A substitutional strontium impurity at the lanthanum site in La3CSb [Pm-3m, #221] (1 out of 24) was studied in r2SCAN meta-GGA, where its substitution energy E_sub equals 0.41 eV. A substitutional lanthanum impurity at the barium site in Ba2WInO6 [Fm-3m, #225] (1 out of 8) was studied in HSE06 hybrid DFT (remark: doubtful: it includes the strain energy of another functional's geometry), where its substitution energy E_sub equals 0.59 eV. Within GGA-PBEsol, a substitutional chlorine impurity at the sulfur site (site 3 of 3) in Mg2Pb2S3Se [Pm, #6] (1 out of 12) is found to have a substitution energy E_sub of 0.19 eV. A substitutional germanium impurity at the bismuth site in Cu4BiP10 [R3m, #160] (1 out of 4) was studied in SOGGA (remark: doubtful: it includes the strain energy of another functional's geometry), where its substitution energy E_sub equals -0.47 eV. A substitutional titanium impurity at the lanthanum site in LiLa2FeO6 [R-3, #148] (1 out of 8) was studied in MS0 (remark: not the ground state; doubtful: it includes the strain energy of another functional's geometry), where its substitution energy E_sub equals 1.59 eV. A substitutional selenium impurity at the oxygen site (4-fold site) in post-perovskite CaIrO3 (1 out of 18) was studied in r2SCAN meta-GGA, where its substitution energy E_sub equals 4.74 eV. Within PET-OMAD-S (machine-learned potential), a substitutional rhodium impurity at the gold site in alpha-TiAu (1 out of 16) is found to have a substitution energy E_sub of -0.13 eV. Within HSE06 hybrid DFT, a substitutional silicon impurity at the cadmium site in zinc-blende CdS [F-43m, #216] (1 out of 16) (remark: doubtful: it includes the strain energy of another functional's geometry) is found to have a substitution energy E_sub of 2.84 eV. O substituting for C in Y3SnC [R-3m] (1 in 7) was studied in HSE06 hybrid DFT, where its substitution energy E_sub equals -3.79 eV. Within rVV10, Fe substituting for Co in CoTe [P4/nmm] (1 in 16) is found to have a substitution energy E_sub of 0.06 eV. A substitutional bromine impurity at the chlorine site in Sb4O5Cl2 [P21/c, #14] (1 out of 8) was studied in DFT-LDA (remark: doubtful: it includes the strain energy of another functional's geometry), where its substitution energy E_sub equals 0.25 eV. A substitutional sulfur impurity at the oxygen site in SrAgO2 [P4/mmm, #123] (1 out of 16) was studied in TM (remark: doubtful: it includes the strain energy of another functional's geometry), where its substitution energy E_sub equals 2.07 eV.